First-principles data

r2SCAN+rVV10 run on LaF3(0001), ligand transfer F* + SiF2Cl2 → Cl* + SiF3Cl, which hands Cl to a top La atom (originally bonded to 9 F), lateral cell area of 1.33 nm² (remark: other bonds change too) finished: difference in zero-point energy between the transition state and the adsorbed state (TS minus adsorbed) = -0.01 eV, zero-point contribution to the reaction energy with reactants and products both at infinite separation = 0.02 eV
HSE06 at r2SCAN's lattice run on monoclinic ZrO2, carbon atom occupying an oxygen lattice site complexed with a lanthanum atom occupying a zirconium lattice site, charge 0, at a 4-fold site of O, C1 symmetry, local vibrational mode: the 2nd highest of 2, an asymmetric Zr-C-Zr stretch (remark: its lab check passed, but had no case like this; may lie within the host's longitudinal optical band) finished: harmonic wavenumber = 818 cm⁻¹
r2SCAN on r2SCAN+rVV10 geometries run on MoTe2 (2H polytype, P63/mmc) containing 5.4×10²⁰ Ta atoms per cm³ on 4.17% of its Mo lattice sites, non-SOC calculation, bulk layered phase, ordered array of charge-neutral dopants, undoped lattice constants from r2SCAN+rVV10 (remark: the same calculation in HSE06 missed its lab check) finished: theoretical Δ(E_C − E_V) of the pristine host with the same density p of jellium-compensated holes = 0.005 eV
r2SCAN with a full core hole run on amorphous Ga-Zn mixed oxide with a molar Ga-to-Zn ratio of 1:2, O atom (neighbours Ga at 1.80 Å (which has 4 O), Zn at 1.91 Å (4 O), Zn at 1.92 Å (4 O)), defect-free, melt-quenched sample 5, broadened by 1 eV, energy scale aligned to the experimental peak of ZnO (remark: not checked against measurements; a learned potential made the glass) finished: maximum cross-section σ_max of the 1st of 3 O K-edge absorption peaks = 0.77 Mb, O K-edge XAS intensity at the top of peak 2 of 3 (as a cross section) = 0.93 Mb, photoabsorption cross-section σ at the 3rd of 3 O K-edge peaks = 0.58 Mb
ωB97M-V//ωB97X-D3(BJ) run on gas-phase dissociative electron attachment e⁻ + Pt(OH)(Me-amd) → Pt(Me-amd)⁻ (rearranged) + OH, Me-amd: N,N'-dimethylacetamidinato (remark: not checked against measurements) finished: thermodynamic energy threshold E_thr at 0 K = 2.36 eV
rev-vdW-DF2 run on H in place of one Ti atom 3.1 Å below the Si/Ti-terminated TiSi(210) surface, axes b < c < a, H sits at the side of the vacancy, whose formation is included finished: z(H) − z(top atoms of clean surface) = -1.80 angstrom, off-site displacement of H = 1.96 angstrom, distance from the hydrogen atom to its nearest titanium neighbor = 1.91 angstrom, distance from the hydrogen atom to its nearest silicon neighbor = 2.30 angstrom, Bader charge of the hydrogen atom = -0.49 e, greatest distance moved by a host atom = 0.18 angstrom
HSE06 run on magnesium oxide MgO in No. 225, palladium atom occupying a magnesium lattice site, charge -1, spin 1/2, about D4h symmetry, nucleus: O with 5 Mg at 1.92 to 2.08 Å and 1 Pd at 2.38 Å, 2.38 Å from the atom with the most spin, mean of 2 alike finished: net p-electron spin within the atom's projector augmented-wave sphere = -0.004 electrons
ωB97M-V/SMD//B3LYP-D4 run on the aqueous cleavage of the Si-N bond of SiF3-NHSi(OH)3 (a cluster model of silicon nitride) by water (helped by H3PO4), 3 further explicit waters, etchant at 1 mol/L, associative path (remark: this method missed its lab check; the change with temperature is unreliable; ωB97M-V's Si-N barriers are far below those from measured etch rates) finished: activation free energy at 80 °C (largest rise from the reactants or any earlier minimum) = 63.7 kJ/mol, log10 of the Eyring rate constant per bond (s⁻¹) at 80 °C and 1 M etchant = 3.4, activation free energy at 160 °C (largest rise from the reactants or any earlier minimum) = 64.9 kJ/mol, log10 of the Eyring rate constant per bond (s⁻¹) at 160 °C and 1 M etchant = 5.1
HSE06 ΔSCF on r2SCAN geometries run on 4H-SiC in P63mc, C on Si's site next to Sc on Si's site, 4H polytype, charge -1, on the Si site with 4 C at 1.88 to 1.89 Å, atom: C with 4 C at 1.60 to 1.71 Å, part of the defect (remark: such values missed their lab check) finished: C 1s XPS chemical shift vs. the mean of all carbon sites in the defect-free crystal = 3.01 eV
r2SCAN-D4//ωB97X-D3(BJ) run on gas-phase dissociative electron attachment e⁻ + BCl2(hfac) → BCl(hfac) + Cl⁻, hfac: hexafluoroacetylacetonato (remark: not checked against measurements) finished: thermodynamic energy threshold E_thr at 0 K = -0.98 eV
DD-PBE0 on HSE06 geometries run on HfO2 in Pca21, Sr on Hf's site next to Ta on Hf's site, charge -2, spin 1/2, about C1 symmetry, nucleus: Hf with 7 O at 2.04 to 2.26 Å, 3.46 Å from the atom with the most spin (remark: hardly checked against measurements for such a metal; the electron may be partly the host's own; the isotropic part lacks core polarization) finished: isotropic component of the ¹⁷⁷Hf hyperfine tensor = 10.4 MHz, axial part (A∥ − A_iso)/2 of the ¹⁷⁷Hf hyperfine tensor = 0.36 MHz
HSE06 run on zinc-blende AlAs in F-43m, Te on As's site next to a vacancy of As, in its lowest form at each charge (remark: not checked against measurements) finished: lowest principal elastic dipole moment at charge 0 (positive sign: defect expands the lattice) = -11.9 eV, intermediate eigenvalue of the elastic dipole tensor in charge state 0 (positive for lattice expansion) = -9.5 eV, highest principal component of the elastic dipole tensor, P_max (charge state 0, positive for expansion of the host) = 2.5 eV
a collision-limit estimate on ωB97M(2)//PBE0-D3(BJ) run on gas-phase reaction [AlMe2I]2 → 2 AlMe2I (remark: not checked against measurements) finished: upper bound on log10(k∞/s⁻¹) at 200 °C = 7.7
HSE06 run on BiSbTe3 in No. 10, nitrogen atom occupying a tellurium lattice site, ordered alloy, Wyckoff 2n, coordinated by 1 Sb and 2 Bi at an average 3.04 Å, chemical potentials set to the elemental phases (all Δμ = 0) (remark: an unsure finite-size correction; not checked against measurements) finished: formation energy (E_F = E_g/2) = 2.54 eV, defect charge state q (E_F at midgap) = -1 e, energy of formation for net charge -1 with the electron chemical potential at the VBM = 2.85 eV
LAK on r2SCAN geometries run on amorphous Ga-Zn mixed oxide with a molar Ga-to-Zn ratio of 1:1, O atom (bonded to 2 Ga and 1 Zn; 2.96 Å from the defect) at an O vacancy with one H 2.2 Å away (charge -1; as H on metal; the missing O was bonded to 1 Ga and 3 Zn; the metals nearest to the vacant site are Ga at 1.5 Å, Zn at 1.7 Å, Zn at 1.8 Å, Zn at 2.0 Å and Ga at 3.3 Å) (remark: such values missed their lab check; a learned potential made the glass; metals trap two of the electrons; the sign means little, as η is near 1) finished: ¹⁷O C_Q = 4.57 MHz
r2SCAN run on amorphous In-Zn oxide (In:Zn = 5:1), In atom (bonded to 6 O; 3.91 Å from the defect) at an O vacancy holding one H (charge -1; as H on metal; the missing O was bonded to 3 In; nearest metals In at 1.8 Å, In at 2.1 Å, In at 2.4 Å, In at 3.4 Å and In at 3.6 Å) (remark: such values missed their lab check, which had only other elements; a learned potential made the glass; it may ionize in a larger cell; metals trap two of the electrons, and in HSE06 such forms are almost never as stable as charge +1; the sign means little, as η is near 1) finished: nuclear quadrupole interaction constant C_Q(¹¹⁵In) = -153 MHz, EFG tensor asymmetry = 0.95
harmonic transition-state theory on optB88-vdW//rev-vdW-DF2 run on CH3CHCH2* → CH2CHCH2* + H* on Ir(211) already carrying 7.3 × 10¹⁴ CO/cm², simulation cell of 1.09 nm² in the surface plane (remark: the same calculation in rev-vdW-DF2 missed its lab check on clean surfaces' barriers; the layer has a lower arrangement that the search missed; the barrier may be too high, as the path starts above the reactants' lowest state; the layer rearranges into a higher form than its reference, and a lower one may exist; any barrier to entering the layer is left out) finished: common logarithm of the reaction probability per surface collision from the gas phase at 300 °C, layer blocking not included = 0.0
r2SCAN run on InP (F-43m) with Hg on 3.12% of the In sites (6.1×10²⁰ cm⁻³), periodic array of neutral dopants, at the undoped r2SCAN+rVV10 lattice, no spin-orbit coupling (remark: the same calculation in HSE06 missed its lab check) finished: rigid-band blue shift of the absorption edge of the undoped host at the same hole density = 0.324 eV, conductivity effective mass of the undoped host with the same number of holes in the rigid-band model = 0.512 mₑ, unscreened free-carrier plasma energy from rigid emptying of the undoped host's valence bands to the same hole concentration = 1.28 eV
LAK ΔSCF on r2SCAN geometries run on a-InGaZnO4 obtained at a quenching rate of 3 K ps⁻¹, Zn atom (with a share of the trapped electrons; neighbours O at 1.98, 2.06 and 2.13 Å; nearest metal Ga at 2.44 Å; 1.72 Å from the defect) at an O vacancy holding one H (charge -1; as H on metal; the missing O was bonded to 2 Ga and 2 Zn; nearest metals Ga at 1.6 Å, Zn at 1.7 Å, Zn at 2.0 Å, Ga at 2.5 Å and Zn at 3.4 Å) (remark: not checked against measurements; a learned potential made the glass; it may ionize in a larger cell; metals trap two of the electrons, and in HSE06 such forms are almost never as stable as charge +1; without the cell's charged background, about 0.2 eV higher per unit of positive charge) finished: E_B(Zn 2p) − ⟨E_B(Zn 2p, defect-free film)⟩ = -0.15 eV
rev-vdW-DF2 run on HCOOH* dissociation to HCOO* + H* on F/Rh(111) with 9.9 F atoms/nm², simulation cell of 1.01 nm² in the surface plane (remark: not checked against measurements) finished: energy of reaction with all species adsorbed separately = 0.48 eV
r2SCAN + Kubo-Greenwood on PBEsol geometries run on Ni-Al compound Ni3Al in No. 221, anti-site disordering, LRO parameter S = 0.90 (S = 1 ordered, S = 0 random), ferromagnetic starting moments, static lattice, direction-averaged, two-current model with spin channels in parallel (remark: not checked against measurements; the extrapolation to zero broadening is over 20% unsure; spin mixing could raise it; spin-orbit coupling, which is left out, would probably raise it; functionals differ widely on it; any ferromagnetism of this host is weak, and may not be real; this functional tends to overestimate metals' moments) finished: ρ_0 = 32.6 uOhm cm
r2SCAN+rVV10 run on hydroxylated (101) face of α-cristobalite SiO2 with 4.9 OH nm⁻² present as single silanols, band of the antisymmetric N-H stretch of NH2 bonded to N and Ru (one mode per cell) at the reacting site after the step O-Ru(EtCp)* + N2H4 → O-Ru(NHNH2)* + EtCpH (earlier: Ru(EtCp)(dmpd) binds at O-H and loses dmpd as Hdmpd; dmpd = 2,4-dimethylpentadienyl), lateral cell size 1.6 nm² (remark: such values missed their lab check in r2SCAN+rVV10; the product may have lower forms) finished: harmonic wavenumber = 3494 cm⁻¹, anharmonic vibrational frequency in the Morse approximation = 3324 cm⁻¹, harmonic vibrational frequency upon H-to-D isotopic substitution = 2584 cm⁻¹
HSE06 ΔSCF on r2SCAN geometries run on sinoite (Si2N2O), vacant nitrogen site, charge +3, atom: N with 4 Si at 1.79 to 2.04 Å, 4.5 Å from the defect (remark: such values missed their lab check; metastable, as the same atoms form a lower defect; a lower, rearranged state exists) finished: binding-energy shift of the N 1s photoemission peak from its position in the defect-free material = 2.68 eV
DD-PBE0 on r2SCAN geometries run on an extra Rh atom in amorphous SiO2 of ordinary density, built by bond switching, charge +1, Fermi level at mid-gap, mean over cells' lowest sites (remark: not checked against measurements; the glass is a bond-switching model) finished: incorporation energy relative to an isolated Rh atom = -2.11 eV
r2SCAN run on amorphous Ga-Zn oxide (Ga:Zn = 2:1), Zn atom (bonded to 4 O; 3.16 Å from the defect) at an O vacancy (charge +2; the missing O was bonded to 2 Ga and 1 Zn; nearest metals Ga at 1.9 Å, Ga at 2.0 Å, Zn at 2.0 Å, Zn at 3.2 Å and Ga at 3.3 Å) (remark: such values missed their lab check; a learned potential made the glass; includes a lasting rearrangement of the glass) finished: electric quadrupole interaction constant C_Q(⁶⁷Zn) = -28.0 MHz, EFG tensor asymmetry = 0.78
LC-ωPBE-D3(BJ)/SMD//B3LYP-D4 with no outer waters run on the aqueous conversion of [RuO2(C4H4O6)(H2O)] (trigonal bipyramidal, triplet, ligand bound by 1 alcohol O and 1 carboxyl O, protonated at alcohol O and carboxyl O) to [RuO(C4H4O6)(OH)2] (square pyramidal, singlet, ligand bound by 2 alcohol O, protonated at carboxyl O ×2), balanced by liquid water; ligand, in any protonation state: L-tartrate (remark: not checked against measurements) finished: standard-state Gibbs free energy change (25 °C) = -5.6 kJ/mol
r2SCAN+rVV10//rev-vdW-DF2 run on reaction Hf(cyclo[CCHCHCHCH])(N(CH3)2)3* → Hf(N(CH3)2)3* + cyclo[CCHCHCHCH]* on Si-terminated HfSi(210) (axes b < c < a) (remark: the same calculation in rev-vdW-DF2 missed its lab check; an adsorbate's ring lies on the surface, and has nearly left its metal) finished: E_TS − E_IS, with the adsorbed reactant as initial state = 0.97 eV
r2SCAN+rVV10//rev-vdW-DF2 run on HCOOH* → CHOH* + O* on Ru(10-15) already carrying 5.9 × 10¹⁴ C2H5/cm², simulation cell of 1.35 nm² in the surface plane (remark: the same calculation in rev-vdW-DF2 missed its lab check on clean surfaces' barriers; the layer rearranges into a higher form than its reference, and a lower one may exist; the layer rearranges into a lower form than its reference; the layer has a lower arrangement that the search missed; the search may have missed a lower arrangement of the layer) finished: reverse barrier height, E_b,rev, from products at infinite separation on the surface = 1.64 eV
r2SCAN+rVV10 run on hydroxylated α-Al2O3(0001), with 15.3 bridging OH per nm², reaction O-Al(iBu)2* + H2O → O-Al(iBu)(OH)* + isobutane (co-reactant's ligand exchange; following O-H* + Al(iBu)3 → O-Al(iBu)2* + isobutane; the grafted Al is bonded to one O and one OH of the surface), 1.37 nm² cell (remark: charges from the smooth valence density) finished: net Bader charge of the reacting Al at the TS = 2.43 e, net Bader charge of the reacting C at the TS = -0.54 e, net Bader charge of the reacting O at the TS = -1.35 e, net Bader charge of the reacting H at the TS = 0.55 e
TASK on r2SCAN geometries run on Si3Ge (P-4m2) with a substitutional Ga concentration of 1.9×10²⁰/cm³ (1.56% of Ge lattice sites), periodically doped ordered alloy, neutral impurities, r2SCAN cell parameters from before doping, excluding SOC (remark: not checked against measurements) finished: hole Fermi energy E_v − E_F of the undoped host at equal hole density in the rigid-band approximation = 0.138 eV, Fermi-level density of states N(E_F) for the same number of holes in rigid host bands = 2.3e+21 per eV per cm³
ωB97X-D3(BJ) run on reactant complex of the gas-phase protolysis YCp3 + N2H4 → Y(NH2NH)Cp2 + CpH, in the singlet electronic state finished: ΔS(298 K, 1 bar) relative to separated reactants = -154.8 J/(mol K), net Hirshfeld charge on the first reactant moiety = -0.20 e
G0W0@ωB97X-D3(BJ)//ωB97X-D3(BJ) run on gaseous RhH(CO)2, name: dicarbonylhydridorhodium (remark: not checked against measurements) finished: ionization energy of occupied level 1, counted from the highest, degenerate levels grouped = 8.0 eV, ionization energy of occupied level 2, counted from the highest, degenerate levels grouped = 8.7 eV, ionization energy of occupied level 3, counted from the highest, degenerate levels grouped = 9.2 eV, ionization energy of occupied level 4, counted from the highest, degenerate levels grouped = 9.9 eV, ionization energy of occupied level 5, counted from the highest, degenerate levels grouped = 12.3 eV, ionization energy of occupied level 6, counted from the highest, degenerate levels grouped = 14.6 eV